DFT results

r2SCAN predicts that In6N3PAs2 (P31m) (at 2 GPa) has a cell volume per atom of 20.6 Å3/atom.
SevenNet-0 (machine-learned potential) predicts that tetragonal CaBa3N2O (P4/mmm, tetragonal) (remark: doubtful: the cell is unstable against strain in DFT) has an incompressibility of 55 GPa.
optB88-vdW predicts that rhombohedral Ir3Te8 has a D(E) averaged from about 0.4 eV below to about 0.4 eV above E_F of 0.360 states/eV per atom.
HSE06 gives orthorhombic CuFeB2 (Imm2, orthorhombic) a calculated energy gap of 0.00 eV.
PET-OMAD-S (machine-learned potential) gives tetragonal YMg2Si2 (P4/mmm, tetragonal) (+1.6% biaxial strain in the (001) plane) (remark: without LO-TO splitting) an ω_max(Γ) of 476 cm⁻¹.
r2SCAN0 gives Si2N2O (Cmc21) (+3.38% shear strain between [001] and [100]) a calculated minimum direct band gap of 7.626 eV.
HSE06 gives rhombohedral Al3Ga5Sb8 (R3m, rhombohedral) a calculated minimum direct band gap of 1.039 eV.
GLLB-SC predicts that cubic PbZrBa2O6 (Fm-3m, cubic) (+1% uniaxial strain along [111]) has a calculated energy gap of 4.22 eV.
LDA predicts that monoclinic SrNa2I4 (C2/m, monoclinic) has a cell volume per atom of 36.6 Å3/atom.
DD-r2SCANH gives rhombohedral PbBaF6 (R-3m, rhombohedral) (on the lattice of BaSnF6) a calculated energy gap of 7.92 eV.
r2SCAN+D3(BJ)-ATM gives monoclinic MgCd5S4TeSe (Pm, monoclinic) (remark: doubtful: it includes the strain energy of another functional's geometry) a formation enthalpy of -0.88 eV per atom.
r2SCAN gives rhombohedral Sn2AsS (R-3m, rhombohedral) an incompressibility of 64 GPa.